According to HSE06, CuGaI3Cl [P1, triclinic] has a calculated band gap of 3.15 eV.
At the HSE06 level, Co2TeO6 [P4_2/mnm, tetragonal] shows a calculated band gap of 2.93 eV.
According to HSE06, Rb3RhF7 [Cm, monoclinic] has a calculated band gap of 2.33 eV.
According to r2SCAN, Y2Mn3Al9 [Cmcm, orthorhombic] has a calculated band gap of 0.00 eV.
According to HSE06, Mn2CrSe4 [P1, triclinic] has a calculated band gap of 0.24 eV.
At the HSE06 level, Na4TcO5 [P-1] shows a calculated band gap of 1.88 eV.
According to r2SCAN, K3ScNp2O9 [P-3m1, trigonal] has a calculated band gap of 1.99 eV.
According to r2SCAN, BaMg9Pd3 [C2/m, monoclinic] has a calculated band gap of 0.00 eV.
At the HSE06 level, NaYbNiWO6 [P21] shows a calculated band gap of 4.20 eV.
According to HSE06, NaCePu2Se4 [P2/m, monoclinic] has a calculated band gap of 0.00 eV.
At the r2SCAN level, SrIr2Sb2 [P2_1/m, monoclinic] shows a calculated band gap of 0.00 eV.
According to r2SCAN, Zr4W3 [P6/mmm] has a calculated band gap of 0.00 eV.
At the HSE06 level, La4Se3S [Cmmm] shows a calculated band gap of 0.00 eV.
According to HSE06, Li2Sc2NiPdPb2 [P-4m2] has a calculated band gap of 0.33 eV.
At the r2SCAN+U level, Li4Mn3Sb(PO4)4 [P1, triclinic] shows a calculated band gap of 1.58 eV.
According to r2SCAN, LaWC2 [Pnma, orthorhombic] has a calculated band gap of 0.00 eV.